We ran PBEsol on HSE06 geometries on the In–vacancy pair (In_Ge–V_Ge) in germanium (at the measured lattice, charge -2, spin 1/2, about C2h symmetry, nucleus: Ge with 4 Ge at 2.44 to 2.46 Å, 2.46 Å from the atom with the most spin, mean of 4 alike) (remark: probably depends on the cell's size; sensitive to the k-mesh) and found that its spin-up minus spin-down electron count in the atom's Voronoi cell is 0.021 electrons. When the W–H complex (W_Hf–H_i) in HZO [Pc] (polar orthorhombic phase, Hf and Zr in alternate (001) planes, charge +1, spin 1, about C1 symmetry, nucleus: Hf with 7 O at 2.04 to 2.24 Å, 3.42 Å from the atom with the most spin) is calculated with HSE06, the spin-up minus spin-down electron count in the atom's Voronoi cell is 0.004 electrons and the d contribution to the site's PAW-sphere spin magnetisation is 0.003 electrons. When the Nb–Sn complex (Nb_Hf–Sn_Hf) in m-hafnium oxide (charge -2, spin 1/2, about C1 symmetry, nucleus: Sn with 3 O at 2.15 to 2.25 Å, part of the defect, 3.22 Å from the atom with the most spin) is calculated with DD-PBE0 on HSE06 geometries, the spin-up minus spin-down electron count in the atom's Voronoi cell is -0.003 electrons. We ran HSE06 on S on P's site next to S on P's site in zinc-blende GaP [F-43m] (charge +1, spin 1/2, about C2v symmetry, nucleus: P with 4 Ga at 2.35 to 2.36 Å, 9.75 Å from the atom with the most spin, mean of 2 alike) (remark: this charge is never the stable one) and found that its spin-up minus spin-down electron count in the atom's Voronoi cell is 0.006 electrons, its s contribution to the site's PAW-sphere spin magnetisation is 0.001 electrons and its p-orbital spin population in the atom's PAW sphere is 0.001 electrons. We ran DD-PBE0 on HSE06 geometries on the N–Si complex (N_O–Si_Zr) in m-zirconia (charge +2, spin 1/2, on the O site with 3 Zr at a mean 2.09 Å, about C1 symmetry, nucleus: Si with 4 O at 1.71 to 1.79 Å and 1 N at 1.84 Å, part of the defect, 1.84 Å from the atom with the most spin) and found that its spin-up minus spin-down electron count in the atom's Voronoi cell is -0.002 electrons. When the C–O complex (C_Si–O_C) in 4H-silicon carbide (4H polytype, charge +1, spin 1/2, on the hexagonal site of C and the quasi-cubic site of Si, about Cs symmetry, nucleus: Si with 4 C at 1.88 to 1.93 Å, 3.04 Å from the atom with the most spin, mean of 2 alike) is calculated with PBEsol on HSE06 geometries, the spin-up minus spin-down electron count in the atom's Voronoi cell is 0.018 electrons. When the Ti–vacancy complex (Ti_Hf–V_Si) in tetragonal hafnium silicate [I41/amd] (charge -3, spin 1/2, about Cs symmetry, nucleus: Hf with 8 O at 1.97 to 2.40 Å, 2.12 Å from the atom with the most spin) is calculated with PBEsol on HSE06 geometries, the spin-up minus spin-down electron count in the atom's Voronoi cell is -0.006 electrons. When the F–Mg complex (F_O–Mg_Al) in θ-alumina [C2/m] (charge +1, spin 1/2, on the O site with 3 Al at a mean 1.83 Å and the Al site with 6 O at a mean 1.93 Å, about C1 symmetry, nucleus: F with 2 Al at 1.78 to 2.09 Å and 1 Mg at 2.13 Å, part of the defect, 3.11 Å from the atom with the most spin) is calculated with HSE06 (remark: HSE06, which gave the structure, may spread the hole too far), the spin-up minus spin-down electron count in the atom's Voronoi cell is -0.001 electrons. We ran PBEsol on HSE06 geometries on the Fe–Be complex (Fe_Ga–Be_i) in gallium nitride (charge +1, spin 2, about Cs symmetry, nucleus: Fe with 4 N at 1.93 to 2.19 Å and 1 Be at 2.24 Å, part of the defect and with the most spin) and found that its spin-up minus spin-down electron count in the atom's Voronoi cell is 3.345 electrons. We ran r2SCAN on HSE06 geometries on Ag on Si's site next to interstitial H in diamond cubic Si [Fd-3m] (charge 0, spin 1, about C3v symmetry, nucleus: Si with 4 Si at 2.34 to 2.36 Å, 5.81 Å from the atom with the most spin, mean of 3 alike) (remark: not fully relaxed) and found that its spin-up minus spin-down electron count in the atom's Voronoi cell is 0.011 electrons. When the N–Se complex (N_As–Se_As) in gallium arsenide (charge 0, spin 1/2, about Cs symmetry, nucleus: Ga with 1 N at 2.06 Å and 3 As at 2.50 to 2.52 Å, 3.36 Å from the atom with the most spin, mean of 2 alike) is calculated with HSE06 (remark: this charge is never the stable one; the cell is far too small for this state), the spin-up minus spin-down electron count in the atom's Voronoi cell is 0.055 electrons, the s contribution to the site's PAW-sphere spin magnetisation is 0.029 electrons, the p-orbital spin population in the atom's PAW sphere is 0.011 electrons and the d contribution to the site's PAW-sphere spin magnetisation is 0.002 electrons. When Pb on Si's site in beta-Si3N4 [P63/m] (charge -1, spin 1/2, about Cs symmetry, nucleus: Si with 4 N at 1.65 to 1.76 Å, 3.04 Å from the atom with the most spin, mean of 2 alike) is calculated with r2SCAN on HSE06 geometries (remark: this charge is never the stable one), the spin-up minus spin-down electron count in the atom's Voronoi cell is 0.003 electrons.